HSE06 on r²SCAN geometries run on α-Ga2O3 (R-3c) with a 3.12% Si fraction on the Ga sublattice (1.3×10²¹ cm⁻³), periodic charge-neutral doping, pristine r2SCAN lattice constants, SOC not included (remark: this method missed its lab check) finished: calculated ΔEg (undoped host, same electron density, jellium background) = -0.138 eV, electron optical effective mass (undoped host, same electron concentration, jellium background) = 0.411 mₑ, unscreened ħω_p (undoped host, same electron count, jellium background) = 2.08 eV
rev-vdW-DF2 run on α-cristobalite SiO2(101) with 4.9 single silanols per nm², band of the bend of OH bonded to Si (mixed with the Si-O stretch of OH bonded to Si; motion of the slab's own bonds; the highest in wavenumber of 3 such; one mode per cell) at the reacting site after the step Ta-O-H* + HfCl4 → Ta-O-HfCl3* + HCl (earlier: TaCl5 binds at O-H and loses Cl as HCl, then H2O replaces the grafted group's Cl with OH, releasing HCl (four times)), 1.6 nm² cell (remark: such values missed their lab check in r2SCAN+rVV10; the product may have lower forms) finished: harmonic vibrational frequency = 995 cm^-1
LDA run on polar o-phase of Hf0.5Zr0.5O2 (Pca2₁), (101) film, +1% biaxial strain, Hf16Zr16O64 SQS cell, homogeneous polarization switching via the tetragonal phase (remark: not checked against measurements) finished: polarisation switching barrier = 51.2 meV per formula unit, spontaneous polarization Ps (half the switched charge along c) = 54.2 μC/cm²
HSE run on aluminum nitride (AlN), O–Mg defect pair (O_{N}–Mg_{Al}), charge +1, spin 1/2, about Cs symmetry, nucleus: N with 3 Al at 1.91 Å and 1 Mg at 2.21 Å, with the most spin finished: ¹⁴N isotropic hyperfine coupling constant = 15.5 MHz, dipolar hyperfine coupling T of ¹⁴N (A∥ = A_iso + 2T) = 29.5 MHz, ¹⁴N nuclear quadrupole coupling constant = 5.05 MHz, quadrupolar asymmetry parameter ηQ = 0.02, spin-up minus spin-down electron count in the atom's Voronoi cell = 0.623 electrons, atomic s spin population ρs (PAW sphere) = 0.014 electrons
r²SCAN run on amorphous ternary oxide containing gallium and zinc in a mole ratio of 2 to 1, O atom (bonded to 3 Ga; 2.81 Å from the defect) at an O vacancy holding one H (charge -1; as H on metal; the missing O was bonded to 2 Ga and 1 Zn; nearest metals Ga at 1.4 Å, Zn at 1.8 Å, Ga at 2.2 Å, Ga at 3.1 Å and Ga at 3.2 Å) (remark: such values missed their lab check; a learned potential made the glass; metals trap two of the electrons) finished: ¹⁷O NMR quadrupolar coupling parameter C_Q = 5.54 MHz, ηQ = 0.05
RPBE run on CsCl-type RuAl(110) / N-terminated rock-salt TaN(111) (7 atomic planes) / CsCl-type RuAl(110) junction, bottom-up layer order, 8:12:8 surface meshes in the common cell, largest strain 3%, in-plane misorientation of close-packed rows 7° between layers 1 and 2 and 7° between layers 2 and 3 (remark: the same calculation in r2SCAN missed its lab check; an idealized interface; a layer is distorted or partly rebuilt; counted to the lower form of the bare face) finished: Wad of the TaN on the lower RuAl = 1.20 J/m^2, Wad (TaN/upper RuAl) = 1.23 J/m^2
PBE0-D3(BJ)//ωB97X-D3(BJ) run on gas-phase reaction of Rh(cod)Cp with PH3 giving Rh(PH2)(cod) and cyclopentadiene, cod: 1,5-cyclooctadiene (remark: the same calculation in ωB97M-V missed its lab check on transition metals' reaction enthalpies) finished: ΔH of reaction at 298 K = 140.7 kJ mol⁻¹
transition-state theory on rev-vdW-DF2//r²SCAN+rVV10 run on clean (-111) face of m-HfO2, reaction Si2H6 → SiH3* + SiH3* (dissociative adsorption), A_cell = 1.31 nm² (remark: r2SCAN+rVV10 missed its lab check on barriers; a barrierless path may exist; a higher saddle may lie on the way) finished: log10 k for the surface reaction of the adsorbed reactant (k in s⁻¹, 300 °C) = 9.6, log10 k for the surface reaction of the adsorbed reactant (k in s⁻¹, 400 °C) = 10.3
r²SCAN run on Al2Sc intermetallic (Fd-3m), vacancy–N defect pair (Va_{Sc}–N_{i}) (remark: not checked against measurements; only metastable, as the same atoms are lower as a pair) finished: ΔEf relative to the most stable N site (Al-rich limit set by E_f = 0 for a native defect) = 1.16 eV, ΔEf relative to the most stable N site (Sc-rich limit set by E_f = 0 for a native defect) = 3.28 eV, formation energy relative to the most stable N site, at the midpoint of the chemical potential range = 2.22 eV
r²SCAN+rVV10 run on initially bare Si(111), with adatoms and rest atoms (2×2), after adsorbing 1.3 Cl per nm², reaction 1/2 Cl2(g) → Cl(surface), 1.53 nm² cell (remark: this method missed its lab check on metals) finished: cumulative average reaction energy up to this coverage, starting from zero = -2.78 eV
ωB97M-V//ωB97X-D3(BJ) run on complex of TaH3(CH3O)2 with SiH3OCH3 formed when TaH2(CH3O)3 and SiH4 exchange ligands in the gas phase, multiplicity: singlet (remark: not checked against measurements) finished: enthalpy change from the free reactants at 298 K = 8.4 kJ mol⁻¹
r²SCAN-D4/SMD//B3LYP-D4 with no outer waters run on aqueous conversion of [Pd(SO4)(OH)(H2O)2]⁻ (square planar, singlet, ligand bound by 1 sulfuryl O) to [Pd(SO4)(OH)(H2O)]⁻ (square planar, singlet, ligand bound by 2 sulfuryl O), balanced by liquid water; ligand, in any protonation state: sulfate (remark: not checked against measurements) finished: ΔG°(25 °C) = 3.2 kJ mol⁻¹
LC-ωPBE + transition-state theory with a kT/h prefactor run on a C dangling bond (backed by three Si) near the interface of SiO2 on the polar faces of 4H-SiC (model 2), 0.8 Å into the 4H-SiC from interface 2, the C face, (000-1), of 4H-SiC against SiO2, total charge 0, reaction: C• + H2 → C-H + H (remark: one path at one site in one model; the same calculation in HSE06 missed its lab check) finished: log10(k_rev/s⁻¹) with zero-point energy correction at 125 °C = 8.8, log10(k_rev/s⁻¹) with zero-point energy correction at 400 °C = 10.7
r²SCAN run on a-Ga2O3, O atom (bonded to 3 Ga; 3.12 Å from the defect) at interstitial H (charge -1; as a hydroxyl; nearest metals Ga at 2.5 Å, Ga at 2.5 Å, Ga at 2.7 Å, Ga at 2.9 Å and Ga at 3.1 Å) (remark: such values missed their lab check; a learned potential made the glass; metals trap two of the electrons) finished: ¹⁷O NMR quadrupolar coupling parameter C_Q = 5.93 MHz, ηQ = 0.39
PBEsol on rescaled r²SCAN geometries run on Ru (P63/mmc), brittle cleavage along a (0001) sheet of Y solutes occupying Ru lattice sites, Y coverage 3.95 atoms nm⁻² or 1 per 4 primitive 1×1 cells, no net cell charge, cleavage through a 2.13 Å interlayer gap (remark: the same calculation in r2SCAN missed its lab check) finished: segregation energy per Y atom from the bulk to the relaxed fracture surface (negative for an embrittler) = -2.85 eV, relative change in relaxed W_sep vs. the pure crystal = -29.7 %
r²SCAN on HSE06 geometries run on rutile TiO2, Pt at the Ti position (Pt_{Ti}), charge +2, spin 1, about C1 symmetry, nucleus: O with 3 Ti at 1.92 to 1.99 Å, 2.77 Å from the atom with the most spin, mean of 2 alike finished: spin-up minus spin-down electron count in the atom's Voronoi cell = 0.020 electrons
r²SCAN run on theta-Al2O3 (C2/m), Ta migration by the interstitial mechanism, path: the lowest for long-range travel along one line, charge +2 (remark: a rival form or path lies close; the supercell may bias an open shell's anisotropy; it may have changed its form; not checked against measurements) finished: migration energy at -2% biaxial strain in the (001) plane = 1.801 eV
PBEsol ΔSCF on r²SCAN+rVV10 geometries run on fluorinated wurtzite ZnO(0001), with 5.6 bridging F per nm², surface Zn atom (bonded to 3 O and F; 1.2 Å below the adsorbate-free surface's top heavy atom; one of 4 alike) beside reacted acetic acid (split into C2H3O2 (on Zn) and H (on F)), adsorbate coverage of 0.92 per nm² (remark: its lab check passed, but had no case like this; the slab has an unscreened polarization field; the slab's own field lowers the top's lines by roughly 0.2 eV against the substrate's; other products may be lower) finished: Zn 2p3/2 binding energy shift relative to the substrate peak = 0.40 eV
r²SCAN run on GaAs (F-43m), Sb on As's site at the Ga core of the perfect 60° dislocation, Burgers vector 1/2⟨110⟩, line along ⟨110⟩, glide plane (111), core structure: glide set, with a 5/7 ring and a single period, one defect per 16.0 Å of line (remark: this method missed its lab check in Si) finished: defect–dislocation binding energy for q = 0, positive for attraction = 0.56 eV
r²SCAN+rVV10 run on Sc2O3 (amorphous), one Ne atom, at one cell's bottleneck, in a ring of 3 Sc and 3 O atoms, centred 1.8 Å from the nearest atom of the undisturbed glass, closest contact Ne to O 2.15 Å (remark: not checked against measurements; a learned potential made the glass) finished: energy barrier for permeation from the gas phase to the highest saddle point on the most favourable path through the glass = 2.84 eV, diffusion barrier (highest point on the lowest-barrier path through the glass, relative to the lowest-energy site) = 1.79 eV, zero-point energy (ZPE) correction to the energy barrier for permeation = 0.05 eV
LDA on r²SCAN+rVV10 geometries run on freestanding (101)-oriented tetragonal ZrO2 (P42/nmc) thin film with a thickness of 6 cation layers, indexed on a 3.6 × 3.6 × 5.2 Å cell, with 2 H2O taken up on each face, doped with 1 Sr for Zr and 1 O vacancy per 45 Å² cell, dopants in the outermost cation layer (remark: not checked against measurements; sensitive to the arrangement of H) finished: vacuum-level step change ΔΔE_vac (doped minus undoped, dopant side minus opposite side) = -1.08 eV
r²SCAN+rVV10 run on wz-ZnS with a cation-site Cd concentration of 33.3%, 0 GPa, Zn32Cd16S48 quasirandom supercell, single configuration (remark: not checked against measurements) finished: unit-cell edge length a = 3.905 angstrom, unit-cell parameter c = 6.392 angstrom
r²SCAN run on amorphous phase of In-Ga-Zn-O with 1:3:6 cation stoichiometry, Zn atom (bonded to 4 O; 2.94 Å from the defect) at an O vacancy (charge +2; the missing O was bonded to 1 Ga and 2 Zn; nearest metals Zn at 2.3 Å, Zn at 2.4 Å, Ga at 2.5 Å, Zn at 2.9 Å and Ga at 3.0 Å) (remark: such values missed their lab check; a learned potential made the glass) finished: electric quadrupole interaction constant C_Q(⁶⁷Zn) = 29.5 MHz, ηQ = 0.72
r²SCAN on r²SCAN+rVV10 geometries run on hydrogenated amorphous silicon-carbon alloy (a-SiC:H) with 42 at.% H (model composition Si40C44H60), reaction Si-Si + HBr → Si-Br + H-Si of one molecule with one Si-Si bond, local environment of one typical 2.31 Å bond: 1 H, 2 C and 1 Si around the attacked Si, 2 C and 2 Si around the departing Si, with angles of 103°, 113° and 114° to the bond at the latter (remark: not checked against measurements; the glass is a bond-switching model) finished: energy of the pre-reaction complex relative to the gas-phase molecule and the bare glass = 0.70 eV
rev-vdW-DF2 run on the reaction SiH2F2* → SiH2F* + F* on Si-terminated ZrSi2(021) (axes c < a < b) (remark: this method missed its lab check; DFT didn't follow the whole path) finished: activation energy from the adsorbed reactant = 0.35 eV, transition-state energy relative to the gas-phase reactant = 0.01 eV
transition-state theory with Eckart tunneling on PW6B95-D3(BJ)//ωB97X-D3(BJ) run on gas-phase addition Mo((CH3)3CN)2Cl2 + BH3 → MoH(BH2NC(CH3)3)((CH3)3CN)Cl2 (remark: not checked against measurements; in ωB97M-V at 300 °C it's limited by collisions, so only an upper bound; overstated, as the saddle lies below the reactants; may be far slower at low pressure) finished: base-10 logarithm of the limiting high-pressure rate constant k∞ in cm³ molecule⁻¹ s⁻¹ at 100 °C = -9.2, base-10 logarithm of the limiting high-pressure rate constant k∞ in cm³ molecule⁻¹ s⁻¹ at 200 °C = -9.2, base-10 logarithm of the limiting high-pressure rate constant k∞ in cm³ molecule⁻¹ s⁻¹ at 300 °C = -9.1, base-10 logarithm of the limiting high-pressure rate constant k∞ in cm³ molecule⁻¹ s⁻¹ at 400 °C = -9.1
HSE run on 3C-SiC, vacancy–B defect pair (Va_{Si}–B_{Si}), 3C polytype, charge -1, spin 1, about Cs symmetry, nucleus: Si with 4 C at 1.85 to 1.90 Å, 3.72 Å from the atom with the most spin, mean of 4 alike (remark: the ground state is unsure; may be spin-contaminated) finished: spin-up minus spin-down electron count in the atom's Voronoi cell = 0.009 electrons, atomic s spin population ρs (PAW sphere) = -0.003 electrons, PAW-sphere p spin population of the atom = -0.007 electrons, d-orbital spin population in the atom's PAW sphere = 0.011 electrons
rev-vdW-DF2 run on Al(CH3CH(CH2)CH3)Cl2 adsorbed on Al/Cu-terminated η2-CuAl(001) (axes b < c < a) (remark: this method missed its lab check) finished: adsorption energy (negative values indicate binding) = -2.23 eV, E_f (vs. Al(s), CH4(g), HCl(g), H2(g)) = -1.84 eV
optB88-vdW//rev-vdW-DF2 run on AlH2Cl* → AlHCl* + H* step on Al-terminated D0₂₃-ZrAl3(110) (remark: the same calculation in rev-vdW-DF2 missed its lab check) finished: activation energy from the adsorbed reactant = 0.37 eV, transition-state energy relative to the gas-phase reactant = -1.72 eV
PBEsol on r²SCAN geometries run on Ta (P42/mnm), Ag impurity (remark: the same calculation in r2SCAN missed its lab check; this route is in doubt) finished: activation energy for interstitial diffusion at equilibrium, referenced to the most stable site = 4.63 eV
r²SCAN-D4/SMD//B3LYP-D4 with no outer waters run on aqueous conversion of [Au(C3H2O4)2]⁻ (square planar, singlet, ligand bound by 4 carboxyl O) to [Au(C3H2O4)(C3H3O4)(OH)]⁻ (square planar, singlet, ligand bound by 3 carboxyl O, protonated at carboxyl O), balanced by liquid water; ligand, in any protonation state: malonate (remark: not checked against measurements) finished: ΔG°(25 °C) = 9.9 kJ mol⁻¹
r²SCAN run on a-In2O3, In atom (bonded to 6 O; 3.87 Å from the defect) at an O vacancy with one H 3.8 Å away (charge -1; as H on metal; the missing O was bonded to 3 In; the metals nearest to the vacant site are In at 1.8 Å, In at 1.9 Å, In at 2.2 Å, In at 3.5 Å and In at 3.5 Å) (remark: such values missed their lab check, which had only other elements; a learned potential made the glass; it may ionize in a larger cell; metals trap two of the electrons, and in HSE06 such forms are almost never as stable as charge +1) finished: C_Q (e²qQ/h) of ¹¹⁵In = 320 MHz, ηQ = 0.27